Compound  Symmetry  Case  Method  Remark  Formation energy [eV]
cubic Co3Si  Fm-3m  neutral vacancy on the Si sublattice (V_Si), cobalt-rich, 32 atoms/cell  r2SCAN-L  doubtful: it includes the strain energy of another functional's geometry  1.63
trigonal Hf3Ta2Ga3  P-31m  neutral Ta-on-Ga antisite defect (Ta_Ga), 48-atom supercell, referenced to the pure elements  PET-OMat-S (machine-learned potential)  -  1.75
orthorhombic PdSi2P3  Imm2  neutral vacancy on the P sublattice (V_P) (next to 1 Pd and 3 Si), 30-atom supercell, referenced to the pure elements  HSE06 hybrid DFT  doubtful: it includes the strain energy of another functional's geometry  3.29
Sc2Se3  P-31c  neutral Se interstitial, 40-atom cell, Se-rich  r2SCAN meta-GGA  -  1.59
tetragonal ScGa3Al2N6  P-4m2  neutral O interstitial (O_i), 48-atom supercell, referenced to the pure elements  MS0  doubtful: it includes the strain energy of another functional's geometry  -0.55
monoclinic CaAgF4  C2/c  neutral vacancy on the Ag sublattice (V_Ag), 24-atom supercell, referenced to the pure elements  MS0  doubtful: it includes the strain energy of another functional's geometry  1.90
orthorhombic sodium aurate  Cmcm  neutral O interstitial (O_i), 48-atom supercell, referenced to the pure elements  DFT (PBEsol)  -  0.71
hexagonal Ni6In2SnSb  P-6m2  neutral Sb-on-In antisite defect (Sb_In), 30-atom supercell, referenced to the pure elements  HSE06 hybrid DFT  doubtful: it includes the strain energy of another functional's geometry  -0.80
ScPt5P  P4/mmm  neutral Pt vacancy (12-fold site), 28-atom cell, from the pure elements  DFT-LDA  doubtful: it includes the strain energy of another functional's geometry  2.02
La2TeH4  R-3m  neutral Te vacancy, 49-atom cell, from the pure elements  r2SCAN+D3(BJ)-ATM+SOC  doubtful: it includes the strain energy of another functional's geometry  4.14
monoclinic In2GaAl3P6  C2  neutral vacancy on the P sublattice (V_P) (next to 2 Al and 2 In), 36-atom supercell, referenced to the pure elements  r2SCAN+D3(BJ)-ATM  -  3.34
HfTiNi2Ge4  P4mm  neutral Ni-on-Hf antisite, 32-atom cell, from the pure elements  MACE-MPA-0 (machine-learned potential)  -  2.78
monoclinic Cd4SeTe3  Pc  neutral Cd-on-Te antisite defect (Cd_Te) (site 3 of 3), 32-atom supercell, referenced to the pure elements  OFR2  doubtful: it includes the strain energy of another functional's geometry  2.75
rhombohedral Mg2IrInO6  R3  neutral vacancy on the Mg sublattice (V_Mg) (site 2 of 2), 40-atom supercell, referenced to the pure elements  DFT (PBEsol)  not the ground state  5.88
trigonal NiCu2  P-3m1  neutral B interstitial (B_i), copper-rich, 27 atoms/cell  r2SCAN+rVV10  -  0.66
tetragonal K2TeBr4I2  I4/m  neutral vacancy on the K sublattice (V_K), 36-atom supercell, referenced to the pure elements  DFT (PBEsol)  doubtful  4.13
monoclinic Y3Pt2Zn9  C2/m  neutral vacancy on the Zn sublattice (V_Zn) (9-fold site), 28-atom supercell, referenced to the pure elements  vdW-DF  doubtful: it includes the strain energy of another functional's geometry  0.76
triclinic Y6Ge2As3Se  P-1  neutral Se-on-Ge antisite defect (Se_Ge), 36-atom supercell, referenced to the pure elements  DFT-LDA  doubtful: it includes the strain energy of another functional's geometry  -3.05
TaWMo4Al2  R-3m  neutral Al-on-Mo antisite (8-fold site), 32-atom cell, from the pure elements  r2SCAN+SOC  doubtful  -0.70
tetragonal YPdAuAg  I-4m2  neutral Y-on-Ag antisite defect (Y_Ag), 32-atom supercell, referenced to the pure elements  HSE06 hybrid DFT  doubtful: it includes the strain energy of another functional's geometry  0.67
tetragonal LaTiSb2  P4/nmm  neutral vacancy on the Ti sublattice (V_Ti), 32-atom supercell, referenced to the pure elements  PET-MAD-S 1.6 (machine-learned potential)  -  1.00
Ca2BiTaO6  R-3  neutral O interstitial, 30-atom cell, from the pure elements  DFT (PBEsol)  doubtful: the cells may differ in a second way, such as a distortion that only some of them made, so their differences needn't come from the stated change  0.17
tetragonal V2W  I4/mmm  neutral vacancy on the W sublattice (v_W), vanadium-rich, 27 atoms/cell  HSE06 hybrid DFT  doubtful: it includes the strain energy of another functional's geometry  3.33
orthorhombic RuNiGe4  Fmmm  neutral vacancy on the Ge sublattice (V_Ge), 24-atom supercell, referenced to the pure elements  DFT (PBEsol)  -  1.50
Li2RhGa  F-43m  neutral Rh vacancy, 32-atom cell, from the pure elements  PET-OMAD-S (machine-learned potential)  -  1.24
monoclinic calcium diselenite  C2/c  neutral Cu interstitial (Cu_i), 32-atom supercell, referenced to the pure elements  r2SCAN meta-GGA  -  1.65
rhombohedral PtNiPb2O6  R3  neutral vacancy on the Pt sublattice (V_Pt), 40-atom supercell, referenced to the pure elements  r2SCAN meta-GGA  not the ground state  1.18
MnPt7Ge2Bi2  I4/mmm  neutral N interstitial, 24-atom cell, from the pure elements  r2SCAN meta-GGA  -  1.80
orthorhombic cesium tin fluoride  Pnma  neutral vacancy on the F sublattice (V_F) (site 1 of 3), 40-atom supercell, referenced to the pure elements  HSE06 hybrid DFT  doubtful: it includes the strain energy of another functional's geometry  5.13
orthorhombic Rh3Pt13  Amm2  neutral vacancy on the Pt sublattice (V_Pt) (site 2 of 7), rhodium-rich, 32 atoms/cell  PET-OMAD-S (machine-learned potential)  -  1.15
In8Te2Se3S3  -  neutral Se-on-In antisite defect (Se_In) (site 7 of 8) in a sheet, 32-atom supercell, referenced to the pure elements  r2SCAN meta-GGA  doubtful: the cell, or its vacuum, may be too small for this result  2.07
cubic HfTiMoCo  F-43m  neutral Mo-on-Hf antisite defect (Mo_Hf), 32-atom supercell, referenced to the pure elements  HSE06 hybrid DFT  doubtful: it includes the strain energy of another functional's geometry  0.15